First-principles data

amorphous HfO2 with 6.7 OH/nm², reaction [C4H9S]* + Y(MeCp)3 → MeCp* + [C4H9S]Y(MeCp)2 (Y(MeCp)3 = tris(methylcyclopentadienyl)yttrium) at a full inhibitor layer of butanethiol (bound by BuSH + OH* → C4H9S* + H2O; 3.3 per nm²), less one molecule per cell,, 1.19 nm² periodic slab, gas held at 10 Pa
functional: transition-state theory on ωB97M-V//r2SCAN+rVV10
remark: not checked against measurements; from a constrained structure, not a true saddle; one patch of a glass that a learned potential made; the constraint may raise the top; the products lie above the transition state; with estimated vibrations
log10 of the rate constant of the reaction from the adsorbed state in s⁻¹ (250 °C): -10.2